Computed values

With PET-OMat-S (machine-learned potential), we obtain for SrNiSnPb2 (I4mm) a G_VRH of 13.13 GPa, a Young's modulus E in the Hill approximation of 36.04 GPa, an elastic modulus C11 of 71.38 GPa, an elastic modulus C12 of 38.97 GPa, an elastic modulus C13 of 33.86 GPa and an elastic modulus C33 of 68.81 GPa.